Calculated properties

DFT-r2SCAN predicts that an O atom (neighbours In at 2.09 Å (which has 6 O), In at 2.09 Å (6 O), In at 2.19 Å (6 O); 2.58 Å from the defect) at interstitial H (charge -1; as H on metal; nearest metals Ga at 1.5 Å, In at 2.3 Å, In at 2.5 Å, In at 3.3 Å and Ga at 3.4 Å) in amorphous In-Ga-O with In:Ga = 3:1 (remark: not checked against measurements; a learned potential made the glass; usually not the lowest form at this charge; includes a lasting rearrangement of the glass; without the cell's charged background, about 0.2 eV higher per unit of positive charge; with the core hole its sign may differ) has an O 1s binding energy shift without final-state effects, relative to the O average in the defect-free film of -0.74 eV and an initial-state O 1s core-level shift (CLS) from the same atom's binding energy in the pristine structure of -0.50 eV. HSE06 ΔSCF on r2SCAN+rVV10 geometries gives a C atom (in C5H9O2; bonded to 3 H and C; one of 2 alike) of reacted acetylacetone (enol) (turned into C5H9O2 (with H from the slab, on Si)) on Si(110), with one H on each top Si atom (coverage 0.80 per nm²) (remark: not checked against measurements; other products may be lower) a C 1s core-level shift with respect to C bound to 3 H and one C in gas-phase acetylacetone, 1.50 Å from its non-hydrogen neighbour of -1.44 eV. PBE0-D3(BJ)//ωB97X-D3(BJ) predicts that the NbF2⁻ + F dissociation channel of electron attachment to an isolated NbF3 molecule (remark: not checked against measurements; a ground state's spin is unsure) has an Eth (thermochemical, 0 K) of 4.76 eV. r2SCAN+rVV10 gives a free-standing Hf0.5Zr0.5O2 slab (parent phase: antipolar orthorhombic Pbca, orientation: (001), cation layers: 5) (indexed on a 10.0 × 5.2 × 5.1 Å cell, Hf and Zr in alternate planes, bare) (remark: this method missed its lab check) a (d_1,2 − d_bulk)/d_bulk for cation planes numbered from the surface (mean over both sides of the slab) of -1.6 % and a (d_2,3 − d_bulk)/d_bulk for cation planes numbered from the surface (mean over both sides of the slab) of 0.0 %. scalar-relativistic ωB97M-V gives an isolated pair of neutral Ti and Te atoms (lowest electronic state found, head-on collision, by centre-of-mass energy) (remark: not checked against measurements) a classical turning point at 1 eV of 1.924 angstrom, a classical turning point at 3 eV of 1.845 angstrom, a classical turning point at 10 eV of 1.673 angstrom, a classical turning point at 30 eV of 1.438 angstrom, a classical turning point at 100 eV of 1.140 angstrom and a classical turning point at 300 eV of 0.863 angstrom. RPBE gives V_Ni in NiSi2 (nickel disilicide) (Fm-3m) (remark: the same calculation in r2SCAN missed its lab check on diffusion in compounds; which defect holds an off-stoichiometry is unsure) an activation energy for diffusion (formation + migration), stoichiometric crystal at 300 °C of 2.64 eV. r2SCAN on r2SCAN+rVV10 geometries gives the reaction Si-C + H2S → Si-SH + H-C of one molecule with one Si-C bond in amorphous hydrogenated silicon carbonitride (a-SiCN:H) containing 39 at.% hydrogen (Si36N22C28H54 model) (at one 1.92 Å bond picked for a low transition state, with the attacked Si bonded to 2 N and 2 C, and the leaving C to 1 H and 3 Si at angles of 93°, 102° and 146° to the bond) (remark: the same calculation in r2SCAN+rVV10 missed its lab check on reaction energies; the glass is a bond-switching model) an E(product) − E(empty glass) − E(free molecule) of -0.29 eV. HSE06 on r2SCAN geometries gives interstitial H (charge 0; as H on metal; nearest metals Zn at 1.9 Å, Ga at 1.9 Å, Ga at 2.2 Å, Ga at 2.9 Å and Zn at 2.9 Å) in amorphous Ga-Zn-O with Ga:Zn = 5:1 (remark: not checked against measurements; a learned potential made the glass; this form is never the stable one in HSE06) a standard deviation σ of the entire In, Ga and H hyperfine pattern in ESR of 20.3 mT, a standard deviation of the full EPR spectrum due to In, Ga and H hyperfine splittings excluding the largest-contributing nucleus of 4.5 mT and a normalized participation ratio of the spin density (~170-atom cell) of 0.029. PBEsol on HSE06 geometries gives V_Ti in rutile titanium(IV) oxide (charge 0, spin 1, about C1 symmetry, nucleus: Ti with 6 O at 1.75 to 2.41 Å, 3.12 Å from the atom with the most spin) (remark: the state is in doubt) a ⁴⁷Ti isotropic hyperfine coupling constant of -0.43 MHz, an A_dip(⁴⁷Ti) (A∥ = A_iso + 2A_dip) of -0.74 MHz, a ⁴⁷Ti QCC of 42.2 MHz and a site spin magnetisation (Voronoi-cell integration) of 0.012 electrons. PBEsol ΔSCF on HSE06 geometries gives a Ge atom (bonded to 3 Si at 2.38 to 2.39 Å and 1 Ge at 2.42 Å; 3.7 Å from the defect's centre; 4.8 Å into the Si0.75Ge0.25 from the interface) at a Si vacancy (charge -1; spin moment 1 μB; 4.8 Å into the Si0.75Ge0.25 from the interface) in a stack of Si0.75Ge0.25(001)/SiO2 heterostructure with the Si0.75Ge0.25 epitaxially strained to Si (remark: atoms' shifts narrowly missed their lab check; one small model of the interface; the alloy is an ordered stand-in) an initial-state contribution to the Ge 2p core-level shift relative to the mean line position inside defect-free Si0.75Ge0.25 of -0.41 eV and a final-state shift ΔE_fin(Ge 2p) relative to the defect-free Si0.75Ge0.25 interior mean of -0.01 eV. DFT (LDA) gives In,Nb-codoped polar orthorhombic ZrO2 (Pca2₁) with 3.12% In and 3.12% Nb on the cation sites (stress-free, one quasi-random Zr30InNbO64 cell) (remark: not checked against measurements) a lattice parameter a of 5.213 angstrom, a cell length b of 5.013 angstrom and a lattice constant c of 5.030 angstrom. PBE0-D3(BJ)//ωB97X-D3(BJ) gives the gas-phase dissociation CoBr(CO)2 → Co(CO)2 + Br (remark: not checked against measurements; the double hybrid and the other functionals disagree) a bond dissociation energy D_0 of 3.40 eV.